Calculated properties

According to rSCAN, aluminium arsenide(110) (6.1 Å thick film) (remark: doubtful: it includes the strain energy of another functional's geometry) has an E_surf of 0.90 J m⁻².
According to HSE06@PBE, zirconium orthosilicate(100) (I-4m2) (5.6 Å thick film) has an ionization potential of 7.15 eV.
According to DFT (PBE), fluorite cadmium(II) fluoride(110) (5.6 Å thick film) has an ionization potential of 6.83 eV. Experimentally, CdF2 (Fm-3m) has an ionisation energy of 11.7 eV (photoemission threshold, UPS).
According to r2SCAN meta-GGA, Ir2 Si2 Ta1 Zr1(100) (Pmn2_1) (7.8 Å thick film) has a DOS near EF (about ±0.2 eV) of 0.620 states/eV per atom.
At the r2SCAN meta-GGA level, Ge1 O8 Si2 Sn1 (C2) shows a density of 3.443 g/cm3, an average nearest-neighbor distance ⟨dNN⟩ of 1.660 angstrom, a lattice parameter along the a axis of 7.115 angstrom, a unit-cell edge length b of 7.087 angstrom, a lattice constant c of 7.184 angstrom and an angle between the a and c axes of the conventional cell of 90.11 degrees.
According to HSE06@PBE, Al2 As5 Ga2 In1(010) (Cm) (8.2 Å thick film) has an EA of 3.73 eV.
According to DFT (PBE), Si2CGe (R3m) has a DOS near EF (about ±0.4 eV) of 0.216 states/eV per atom.
At the AM05 level, N2 Nb1 Zr1(11-20) (P-6m2) (6.1 Å thick film) (remark: doubtful: it includes the strain energy of another functional's geometry) shows an E_surf of 2.71 J m⁻².
According to DFT (PBE), C3 Ge1 Si4 Sn4 (Cm) has a density of 4.946 g/cm3, an average nearest-neighbor distance ⟨dNN⟩ of 2.075 angstrom, a lattice parameter along the a axis of 14.24 angstrom, a unit-cell edge length b of 3.734 angstrom, a lattice constant c of 9.211 angstrom and an angle between the a and c axes of the conventional cell of 107.5 degrees.
According to SevenNet-0 (machine-learned potential), Al1 As1 B1 Sb1(11-20) (R3m) (5.8 Å thick film) has an E_surf of 0.15 J m⁻².
At the r2SCAN meta-GGA level, the point defect Zr_Hf (next to 2 C and 4 N) in C1 Hf4 N3 (Cmmm) (6.25% Zr doping) shows a DOS near EF (about ±0.4 eV) of 0.255 states/eV per atom.
At the SCAN level, ordered Sc0.75Al0.25N(010) (P2_1/m) (7.7 Å thick film) shows an ionization potential of 3.52 eV.
According to vdW-DF, a sheet of 2H-VS2 (P63/mmc) (1 layer) has an EA of 5.81 eV.
At the PBE+D3(BJ) level, the neutral point defect V_Te in trigonal tellurium (P3_221) (+1% biaxial strain in the (0001) plane, 27-atom supercell) shows an average nearest-neighbor outward relaxation at the defect site of -0.413 angstrom and a largest atomic shift in the host crystal of 0.429 angstrom.
According to SCAN, the (110) surface of zinc-blende HgSe (F-43m) (13.0 Å film) has a calculated band gap of 0.40 eV. When bulk HgSe (F-43m) is measured, the band gap is 0.0 eV (zero-gap material).
At the DFT (PBE) level, Nb1 Si2 Ti1(010) (Immm) (4.5 Å thick film) shows a DOS near EF (about ±0.2 eV) of 0.603 states/eV per atom.
According to r2SCAN+rVV10, a sheet of MoWTe4 (C2/m) (4 layers) has an EA of 3.89 eV.
At the DFT-LDA level, a sheet of BN (P-6m2) (4 layers) shows an energy of cleavage of 0.16 J m⁻².
At the DFT (PBEsol) level, a (110) film of Li2GaPTe (about 10 Å thick (on the ordered crystal's own axes), with Na for the outermost Li) shows a WF of 2.56 eV.
According to DFT (PBEsol), the point defect Cu_Mn in Fe1 Mn1 Ni2 (Pmmm) (site fraction 1/8) has a DOS near EF (about ±0.4 eV) of 0.982 states/eV per atom, a DOS spin polarization near EF of 4.66 %, a total spin moment per cell of 4.507 μ_B and a largest single-site spin moment (m_max) of 2.850 μ_B.
At the DFT-LDA level, Cd1 Mg1 O8 S2 (Amm2) (remark: doubtful: it includes the strain energy of another functional's geometry) shows a mixing energy relative to MgSO4 and CdSO4 in the Cmcm structure of 14.40 meV atom⁻¹.
According to optB88-vdW, Hg1 Y1(110) (Pm-3m) (7.8 Å thick film) (remark: doubtful: it includes the strain energy of another functional's geometry) has an E_surf of 1.05 J m⁻².
At the PET-OMAD-S (machine-learned potential) level, ordered PbSi1.5Ge2.5 (Imm2) shows an atomic volume of 24.8 Å³/atom.
At the DFT (PBEsol) level, As1 Mn1 Pt1 (F-43m) shows a DOS near EF (about ±0.2 eV) of 0.271 states/eV per atom, a mean Fermi velocity ⟨vF⟩ of 6.292 10⁵ m/s, a DOS spin polarization near EF of 87.39 % and a largest single-site spin moment (m_max) of 3.689 μ_B.